DFT results

CaPd2Zn2 (I4/mmm) by BEEF-vdW → D(E) averaged from about 0.2 eV below to about 0.2 eV above E$_{F}$ 0.345 states/eV per atom
Ag$_{2}$STe$_{2}$ (C2/m) by vdW-DF2 → D(E) averaged from about 0.2 eV below to about 0.2 eV above E$_{F}$ 0.435 states/eV per atom
Mg$_{4}$RhAu$_{2}$Ag intermetallic (R-3m) by HSE06 → D(E) averaged from about 0.2 eV below to about 0.2 eV above E$_{F}$ 0.282 states/eV per atom
(110) ordered Mg$_{1.5}$Zn$_{1.5}$Ga surface (Cmcm), slab thickness = 7.7 Å by WC → D(E) averaged from about 0.2 eV below to about 0.2 eV above E$_{F}$ 0.367 states/eV per atom
TiTa5W6 (Immm), (001) surface, 20.3 Å film by HSE06 → D(E) averaged from about 0.2 eV below to about 0.2 eV above E$_{F}$ 0.808 states/eV per atom
SrPd$_{2}$GaSn intermetallic (P4/nmm), (100)-oriented surface, slab thickness = 4.6 Å by r²SCAN → D(E) averaged from about 0.2 eV below to about 0.2 eV above E$_{F}$ 0.452 states/eV per atom
Y$_{3}$ScAl$_{4}$ intermetallic (P4/mmm) by r2SCAN+D3(BJ)-ATM → D(E) averaged from about 0.2 eV below to about 0.2 eV above E$_{F}$ 0.333 states/eV per atom
Pt$_{5}$Cu$_{4}$ intermetallic (I4/mmm) by r2SCAN-L → D(E) averaged from about 0.2 eV below to about 0.2 eV above E$_{F}$ 0.882 states/eV per atom
rhodium indium phosphide Rh$_{2}$InP (Pmmn), (100)-oriented surface, slab thickness = 3.5 Å by LDA (remark: doubtful) → D(E) averaged from about 0.2 eV below to about 0.2 eV above E$_{F}$ 0.395 states/eV per atom
Rh$_{2}$AgGa$_{2}$ intermetallic (P4/mbm), (100)-oriented surface, slab thickness = 14.2 Å by HSE06 → D(E) averaged from about 0.2 eV below to about 0.2 eV above E$_{F}$ 0.301 states/eV per atom
strontium palladium antimonide SrPd$_{2}$Sb$_{2}$, thin (100)-oriented layer, ~14 Å thick, outermost Pd replaced by Pt by HISS → D(E) averaged from about 0.2 eV below to about 0.2 eV above E$_{F}$ 0.371 states/eV per atom
Cr$_{4}$Al intermetallic (I4/m), (110)-oriented surface, slab thickness = 13.6 Å by PBEsol → D(E) averaged from about 0.2 eV below to about 0.2 eV above E$_{F}$ 0.652 states/eV per atom
(0001) ordered Sn$_{0.5}$Ge$_{0.5}$ surface (P6$_{3}$/mmc), film thickness: 14.1 Å, termination: H by TM → D(E) averaged from about 0.2 eV below to about 0.2 eV above E$_{F}$ 0.025 states/eV per atom
Rh$_{3}$In intermetallic (Pmmn), (001)-oriented surface, slab thickness = 9.5 Å by PBEsol → D(E) averaged from about 0.2 eV below to about 0.2 eV above E$_{F}$ 1.331 states/eV per atom
AgCu9 (P4/mmm), (101) surface, 10.2 Å film by HSEsol → D(E) averaged from about 0.2 eV below to about 0.2 eV above E$_{F}$ 0.241 states/eV per atom
Sc3Ru2IrAl3 (P-62m), (10-10) surface, 5.9 Å film by LDA → D(E) averaged from about 0.2 eV below to about 0.2 eV above E$_{F}$ 0.579 states/eV per atom